We ran r2SCAN on r2SCAN+rVV10 geometries on a surface O atom (bonded to H and Al, and to In of the adsorbate; 0.5 Å below the adsorbate-free surface's top heavy atom) beside the adsorbed product of the step O-H* + InMe3 → O-InMe2* + CH4 on Al₂O₃ (amorphous, 7.2 surface OH per nm²) (coverage 0.90 per nm²) (remark: one small patch, and a learned potential made the glass; the surface is metastable, as it has a lower form; the product may have lower forms) and found that its ground-state partial charge on O from Bader analysis is -1.39 e and its final-state partial charge on O from Bader analysis, including the charge of the core hole is -1.01 e.
When an O atom (in C5O5W; bonded to C; 5.1 Å above the adsorbate-free surface's top heavy atom) of reacted W(CO)6 (split into C5O5W (on Ge) and CO (on Ge)) on pristine p(2×2)-reconstructed Ge(100) with buckled dimers (coverage 0.78 per nm²) is calculated with r2SCAN on r2SCAN+rVV10 geometries (remark: other products may be lower), the ground-state partial charge on O from Bader analysis is -1.14 e.
When an O atom (bonded to Mo) of intact adsorbed MoO2Cl2 on adsorbate-free In₂O₃(111) in the bixbyite structure (coverage 0.56 per nm²) is calculated with r2SCAN on r2SCAN+rVV10 geometries (remark: at best metastable, as a reacted form is lower; less sure, as electrons probably drifted into a level that the hole pulls down), the final-state partial charge on O from Bader analysis, including the charge of the core hole is -0.49 e and the Bader electrons gained by the adsorbate upon core-hole creation (overestimates the charge transfer) is 0.36.
We ran r2SCAN on r2SCAN+rVV10 geometries on a surface O atom (bonded to Zn, and to Ta of the adsorbate; accepting an H bond from O; level with the adsorbate-free surface's top heavy atom) beside the adsorbed product of the step O-H* + Ta(NMe2)5 → O-Ta(NMe2)4* + HNMe2 on hydroxylated wurtzite ZnO(101̄0) with 3.0 on-top OH, 3.0 μ-OH and 3.0 H₂O per square nanometre (coverage 0.75 per nm²) (remark: the product may have lower forms) and found that its ground-state partial charge on O from Bader analysis is -1.20 e and its final-state partial charge on O from Bader analysis, including the charge of the core hole is -0.74 e.
We ran r2SCAN on r2SCAN+rVV10 geometries on a surface O atom (bonded to H and Si, and to Ga of the adsorbate; accepting an H bond from N, donating an H bond to N; 0.1 Å below the adsorbate-free surface's top heavy atom) beside intact adsorbed GaMe3 on β-Si3N4(0001) with 6.0 OH and 6.0 NH per nm² (coverage 0.67 per nm²) (remark: the surface is metastable, as it has a lower form) and found that its ground-state partial charge on O from Bader analysis is -1.51 e and its final-state partial charge on O from Bader analysis, including the charge of the core hole is -0.93 e.
We ran r2SCAN on a N_O-Va_O pair in zircon (ZrSiO₄) (charge -1) and found that its net Bader charge of one oxygen atom located 3.2 Å from the centre of the defect is -1.47 e, its ⟨q_Bader⟩ over 2 O atoms at 3.3 Å from the defect centre is -1.50 e, its ⟨q_Bader⟩ over 2 O atoms at 3.8 Å from the defect centre is -1.47 e and its ⟨q_Bader⟩ over 2 O atoms at 4.0 Å from the defect centre is -1.49 e.
When an O atom (in O3; bonded to O, and to Si of the surface) of reacted O3 (turned into ClO3 (with Cl from the slab, on Si)) on (101) face of alpha-cristobalite (SiO₂) bearing 4.9 chlorine atoms per square nanometer (coverage 0.61 per nm²) is calculated with r2SCAN on r2SCAN+rVV10 geometries (remark: other products may be lower), the ground-state partial charge on O from Bader analysis is -0.85 e.
When a F_O-Y_Zr pair in baddeleyite (ZrO₂) (charge 0, on the O site with 3 Zr at 2.05 to 2.16 Å) is calculated with r2SCAN, the net Bader charge of one oxygen atom located 2.2 Å from the centre of the defect is -1.37 e, the ⟨q_Bader⟩ over 2 O atoms at 2.3 Å from the defect centre is -1.31 e, the net Bader charge of one oxygen atom located 2.7 Å from the centre of the defect is -1.37 e, the net Bader charge of one zirconium atom located 2.8 Å from the centre of the defect is 2.66 e, the net Bader charge of one oxygen atom located 2.9 Å from the centre of the defect is -1.37 e and the net Bader charge of one zirconium atom located 3.1 Å from the centre of the defect is 2.66 e.